Calculated properties

1. intermetallic CoCu in P-6m2: GGA-PBEsol elastic modulus C11 336.7 GPa, elastic modulus C12 185.3 GPa, elastic modulus C13 108.0 GPa, elastic modulus C33 343.1 GPa, elastic modulus C44 54.12 GPa
2. KNa4CuSb2 (potassium sodium copper antimonide) in R-3m: SevenNet-0 (machine-learned potential) elastic modulus C11 34.12 GPa, elastic modulus C12 17.96 GPa, elastic modulus C13 9.89 GPa, elastic modulus C33 20.89 GPa, elastic modulus C44 -1.51 GPa, highest Γ-point phonon frequency of the simulation cell 246.7 cm-1
3. Na3SbS4 (sodium thioantimonate) in I-43m: PET-OMat-S (machine-learned potential) (remark: doubtful: the cell is unstable against strain in DFT) elastic modulus C11 31.69 GPa, elastic modulus C12 14.43 GPa, elastic modulus C44 -4.27 GPa
4. LiNbS3 (lithium niobium sulfide) in R3c: SevenNet-l3i5 (machine-learned potential) (remark: doubtful: the cell is unstable against strain in DFT) elastic modulus C11 61.75 GPa, elastic modulus C12 37.70 GPa, elastic modulus C13 30.26 GPa, elastic modulus C33 73.63 GPa, elastic modulus C44 -16.34 GPa